Calculated properties

At the r2SCAN level, the platinum zinc antimonide PtZnSb in F-43m shows a position of the reflectivity dip of 560 nm and a minimum reflectance of the dip of 40 %.
According to r²SCAN+rVV10, C9H10ClF2NPd in P-1 has a H–C nearest-neighbor distance of 1.08 Å, a C–F nearest-neighbor distance of 1.35 Å, a C–C nearest-neighbor distance of 1.38 Å, a N–C nearest-neighbor distance of 1.47 Å, a Pd–C nearest-neighbor distance of 1.96 Å and a Pd–Cl nearest-neighbor distance of 2.34 Å.
According to r²SCAN+rVV10, the barium tin bismuth antimonide Ba2SnBiSb in Pmmn has an optical dielectric constant (real part, 633 nm) of 3.7 and an ε″(633 nm) of 12.
At the r2SCAN level, the 193Ir Mössbauer spectrum of Mg6Ir5Zn in Cmmm shows an average isomer shift relative to Ir metal of -0.16 mm/s.
At the r2SCAN level, spinel Ni2CoS4 shows a plasma energy of 2.69 eV, a √⟨v_F²⟩ of 3.27 ×10⁵ m/s, a resistivity–mean free path product (ρλ) of 23.8 ×10⁻¹⁶ Ω m² and a spin polarization of the current of -60 %.
According to r2SCAN, KVP2S7 in C2 has an enthalpy of formation of -0.75 eV per atom.
According to r2SCAN, SrTe3O8 in P42/m has a tellurium 5s occupation number per atom of 1.2, a VBM-referenced center of mass of the occupied Te 5s partial DOS of -8.80 eV, a tellurium 5p occupation number per atom of 1.6, a VBM-referenced center of mass of the occupied Te 5p partial DOS of -4.86 eV, an oxygen 2p occupation number per atom of 5.0 and a VBM-referenced center of mass of the occupied O 2p partial DOS of -2.82 eV.
At the r2SCAN level, LiPt(SO4)2 in C2/m shows a cohesive energy per atom with spin-orbit coupling (SOC) of 4.24 eV per atom.